Calculated properties

The reaction HF(g) → HF(surface, split or whole) on pristine monoclinic HfO2(-111) slab after adding 1.5 HF per nm² as adsorbate (1.31 nm² surface cell) was studied in RPBE//r2SCAN+rVV10 (remark: not checked against measurements), where its mean reaction energy (from zero up to this coverage) equals -1.44 eV and its mean reaction energy (from 0.8 per nm² up to this coverage) equals -1.48 eV.

Within HSE06//r2SCAN+rVV10, the reaction H(surface) + 1/2 Cl2(g) → Cl(surface) + 1/2 H2(g) on Si(100) 2×1 with both atoms of every dimer bearing one H, and Cl in place of 1.7 H per nm² (1.18 nm² surface cell) (remark: r2SCAN+rVV10 missed its lab check on metals) is found to have a mean reaction energy (from zero up to this coverage) of -1.63 eV.

Within RPBE//r2SCAN+rVV10, the reaction 1/2 F2(g) → F(surface) on Al(111) slab, initially bare, with F surface coverage of 29.0 atoms per square nanometre (0.83 nm² surface cell) (remark: r2SCAN+rVV10 missed its lab check; a rebuilt layer, which a real surface needn't reach) is found to have a mean reaction energy (from zero up to this coverage) of -4.34 eV and a mean reaction energy (from 21.8 per nm² up to this coverage) of -4.82 eV.

The reaction 1/2 F2(g) → F(surface) on Cu(111) slab, initially bare, with F surface coverage of 27.3 atoms per square nanometre (0.66 nm² surface cell) was studied in rev-vdW-DF2//r2SCAN+rVV10 (remark: r2SCAN+rVV10 missed its lab check; a rebuilt layer, which a real surface needn't reach; its electronic state is in doubt), where its mean reaction energy (from zero up to this coverage) equals -2.46 eV and its mean reaction energy (from 18.2 per nm² up to this coverage) equals -2.36 eV.